When trigonal NaCrTe2 [P-3m1] is calculated with PET-OMat-S (machine-learned potential), the V/N is 27 A^3/atom.

We ran PET-OMAD-S (machine-learned potential) on tetragonal Rb2O8IBr [I-4m2] and found that its V/N is 20 A^3/atom.

We ran MACE-MPA-0 (machine-learned potential) on trigonal PbSn2S3 [P-3m1] (-1.5% uniaxial strain along [1-100]) and found that its V/N is 26 A^3/atom.

We ran DFT-PBEsol on tetragonal Rb [I41/amd] and found that its density of states within about 0.2 eV of the Fermi energy is 0.882 states/eV per atom, its average Fermi velocity is 6.491 10⁵ m/s and its ΔE vs. BCC is 60.36 meV/atom.